Simulation summary

Crystal  Space group  Theory  Remark  Formation energy [eV per atom]
LaRuGe$_{3}$  No. 107  BEEF-vdW  -  -0.6
CoAgCu$_{3}$  No. 160  HSE06 hybrid DFT  -  0.1
LaSrSb$_{2}$As$_{2}$  No. 38  DFT (PBEsol)  -  -0.9
GeSbSe$_{3}$  No. 160  SCAN+rVV10  -  -0.2
TiGaAl  P4/nmm  vdW-DF-cx  -  -0.4
Lu$_{3}$TaO$_{7}$  No. 20  DFT (PBEsol)  -  -3.4
MgHgSn2As3P  P1  DFT (PBEsol)  -  -0.1
ZnPSeS2  C2/m  r2SCAN+D4  doubtful: it includes the strain energy of another functional's geometry  -0.5